Calculated properties

B<sub>4</sub>N<sub>3</sub>P (Cm), applied [010]–[100] shear of +3.6%; r²SCAN; ⟨d<sub>NN</sub>⟩: 1.623 Å; smallest first-neighbour distance of boron: 1.580 Å; largest B–ligand distance in the first coordination shell: 1.797 Å
Mg<sub>4</sub>AlNbO<sub>8</sub> (I-4), applied [001]–[100] shear of +3.38%; PBE; ⟨d<sub>NN</sub>⟩: 1.862 Å; smallest first-neighbour distance of niobium: 1.857 Å; largest Nb–ligand distance in the first coordination shell: 1.865 Å
Heusler TiNi<sub>2</sub>In, +1.5% (001) biaxial strain, out-of-plane dimension fixed; r²SCAN; ⟨d<sub>NN</sub>⟩: 2.656 Å; smallest first-neighbour distance of indium: 2.656 Å; largest In–ligand distance in the first coordination shell: 2.656 Å
WMnSrBaO6 (F-43m, no. 216), under 4 GPa pressure; PBEsol; ⟨d<sub>NN</sub>⟩: 2.114 Å
CaAl<sub>2</sub> (Fd-3m), lattice fixed to that of CaIr<sub>2</sub>; PBE; ⟨d<sub>NN</sub>⟩: 2.835 Å; mean bond length between the Al site and its 6 nearest neighbours: 2.681 Å
iron orthosilicate (Fe<sub>2</sub>SiO<sub>4</sub>) (Fmm2), applied [010]–[100] shear of +4.5%; LDA; ⟨d<sub>NN</sub>⟩: 1.733 Å; smallest first-neighbour distance of silicon: 1.636 Å; largest Si–ligand distance in the first coordination shell: 1.643 Å
A15 Nb<sub>3</sub>Au, +4.5% [110] uniaxial strain, lateral dimensions fixed; PBEsol; ⟨d<sub>NN</sub>⟩: 2.688 Å; smallest first-neighbour distance of niobium: 2.585 Å; largest Nb–ligand distance in the first coordination shell: 3.301 Å
PbOS (P4/nmm), on the lattice of MoOS; PBE+D3(BJ); ⟨d<sub>NN</sub>⟩: 2.379 Å; mean bond length between the Pb site and its 4 nearest neighbours: 2.241 Å
ordered W<sub>0.5</sub>Mo<sub>0.5</sub>S<sub>2</sub>, 2D sheet, in-plane ε<sub>xx</sub> = ε<sub>yy</sub> = +1%; PBE; ⟨d<sub>NN</sub>⟩: 2.421 Å; height difference Δz between the highest and lowest atoms: 3.114 Å; smallest first-neighbour distance of molybdenum: 2.423 Å; largest Mo–ligand distance in the first coordination shell: 2.430 Å
LiZrNbAg (Pmm2), lattice fixed to that of LiZrNbCu; PBE; ⟨d<sub>NN</sub>⟩: 2.629 Å; mean bond length between the Ag site and its 11 nearest neighbours: 2.830 Å
Re2SSe3, ultrathin sheet; PBEsol; ⟨d<sub>NN</sub>⟩: 2.439 Å; height difference Δz between the highest and lowest atoms: 3.549 Å; lattice constant a: 3.080 Å; length of lattice vector b: 5.828 Å; mean bond length between the Re site and its 6 nearest neighbours: 2.497 Å
sinoite (disilicon dinitride oxide), +2% [100] uniaxial strain, lateral dimensions fixed; LDA; ⟨d<sub>NN</sub>⟩: 1.671 Å; smallest first-neighbour distance of silicon: 1.636 Å; largest Si–ligand distance in the first coordination shell: 1.733 Å
VMo2S3Se3 (P3m1), on the lattice of NbMo2S3Se3; PBE+D3(BJ); ⟨d<sub>NN</sub>⟩: 2.436 Å; mean bond length between the V site and its 6 nearest neighbours: 2.427 Å
MnFeNi<sub>2</sub> (Pmmm), +1.5% (010) biaxial strain, out-of-plane dimension fixed; PBEsol; ⟨d<sub>NN</sub>⟩: 2.488 Å; smallest first-neighbour distance of iron: 2.496 Å; largest Fe–ligand distance in the first coordination shell: 2.514 Å
CrMoN2 (Cm); PBEsol (remark: doubtful: the cells may differ in a second way, such as a distortion that only some of them made, so their differences needn't come from the stated change); ⟨d<sub>NN</sub>⟩: 2.038 Å; smallest first-neighbour distance of molybdenum: 2.035 Å; largest Mo–ligand distance in the first coordination shell: 2.186 Å
GeSi<sub>4</sub>C (P3m1), +2% (0001) biaxial strain, out-of-plane dimension fixed; PBEsol; ⟨d<sub>NN</sub>⟩: 2.158 Å; smallest first-neighbour distance of silicon: 1.909 Å; largest Si–ligand distance in the first coordination shell: 2.400 Å
GdB6 (Pm-3m), on the lattice of LaB6; PBE; ⟨d<sub>NN</sub>⟩: 1.857 Å; mean bond length between the Gd site and its 24 nearest neighbours: 3.052 Å
Ba4Zr3SnO12 (P4/mmm), +2% biaxial strain in the (001) plane, other dimensions held; PBEsol; ⟨d<sub>NN</sub>⟩: 2.269 Å; smallest first-neighbour distance of barium: 2.940 Å; largest Ba–ligand distance in the first coordination shell: 3.010 Å
Pd<sub>6</sub>Ge<sub>2</sub>Si (P-6), -3.6% (0001) biaxial strain, out-of-plane dimension fixed; r²SCAN; ⟨d<sub>NN</sub>⟩: 2.438 Å; smallest first-neighbour distance of silicon: 2.371 Å; largest Si–ligand distance in the first coordination shell: 2.550 Å
PbZnBiCl (P-6m2), +2% (0001) biaxial strain, out-of-plane dimension fixed; rev-vdW-DF2; ⟨d<sub>NN</sub>⟩: 2.877 Å; smallest first-neighbour distance of zinc: 2.338 Å; largest Zn–ligand distance in the first coordination shell: 2.465 Å
ordered In<sub>0.5</sub>Ga<sub>0.5</sub>P (P3m1), +1.6% (0001) biaxial strain, out-of-plane dimension fixed; PBE; ⟨d<sub>NN</sub>⟩: 2.459 Å; smallest first-neighbour distance of phosphorus: 2.401 Å; largest P–ligand distance in the first coordination shell: 2.596 Å
BiRuSc<sub>2</sub>O<sub>6</sub> (R3), lattice fixed to that of BiRuFe<sub>2</sub>O<sub>6</sub>; PBE; ⟨d<sub>NN</sub>⟩: 2.047 Å; average first-shell bond length around the Sc site: 2.061 Å
ordered Mg<sub>0.75</sub>Cd<sub>0.25</sub>F<sub>2</sub> (C2/m), lattice fixed to that of Mg<sub>3</sub>ZnF<sub>8</sub>; PBEsol; ⟨d<sub>NN</sub>⟩: 1.968 Å; mean bond length between the Cd site and its 6 nearest neighbours: 2.177 Å
BaNbMnSb2 (I-4m2), on the lattice of BaNbMnAs2; PBEsol; ⟨d<sub>NN</sub>⟩: 2.770 Å; mean bond length between the Sb site and its 4 nearest neighbours: 2.641 Å
ordered SrZr<sub>0.5</sub>Hf<sub>0.5</sub>S<sub>3</sub> (P-3m1), lattice fixed to that of Sr<sub>2</sub>ZrTiS<sub>6</sub>; PBE; ⟨d<sub>NN</sub>⟩: 2.677 Å; mean bond length between the Hf site and its 6 nearest neighbours: 2.523 Å
Hf<sub>2</sub>TiCN<sub>2</sub> (Imm2), lattice fixed to that of Hf<sub>2</sub>ZrCN<sub>2</sub>; PBE; ⟨d<sub>NN</sub>⟩: 2.262 Å; mean bond length between the Ti site and its 6 nearest neighbours: 2.293 Å
TaNbCrC<sub>3</sub> (Imm2), lattice fixed to that of TaNbWC<sub>3</sub>; PBEsol; ⟨d<sub>NN</sub>⟩: 2.174 Å; mean bond length between the Cr site and its 6 nearest neighbours: 2.182 Å
InAuO (Cmme), -2.25% biaxial strain in the (001) plane, other dimensions held; PBE; ⟨d<sub>NN</sub>⟩: 2.133 Å; smallest first-neighbour distance of indium: 2.342 Å; largest In–ligand distance in the first coordination shell: 2.342 Å
LiRhCuBi (F-43m), lattice fixed to that of LiRhPdBi; PBEsol; ⟨d<sub>NN</sub>⟩: 2.756 Å; mean bond length between the Cu site and its 8 nearest neighbours: 2.756 Å
Ba3WO6 (R-3), +1.6% biaxial strain in the (0001) plane, other dimensions held; r²SCAN; ⟨d<sub>NN</sub>⟩: 2.167 Å; smallest first-neighbour distance of tungsten: 1.952 Å; largest W–ligand distance in the first coordination shell: 1.961 Å
Ba2TiRuO6 (P4/mmm), -3% biaxial strain in the (001) plane, other dimensions held; PBEsol; ⟨d<sub>NN</sub>⟩: 2.091 Å; smallest first-neighbour distance of ruthenium: 1.922 Å; largest Ru–ligand distance in the first coordination shell: 2.023 Å
α-hafnium; r²SCAN (remark: doubtful); ⟨d<sub>NN</sub>⟩: 3.119 Å; mean bond length between the Hf site and its 12 nearest neighbours: 3.157 Å